First-principles data

Q: What does r²SCAN + Landauer transport give for the cobalt impurity at a Σ13 (431)/[$\bar{1}$11] symmetric tilt grain boundary in face-centered cubic copper (substitutional solute on the Cu site, 1.02 atoms nm⁻²) (remark: this method missed its lab check on pure metals' clean boundaries; the functionals differ widely on the added resistance; what a magnetic solute adds depends strongly on the functional; may not be converged)?
A: The spin-up areal resistance is 0.291 fΩ m² and the spin-down specific resistance is 0.357 fΩ m².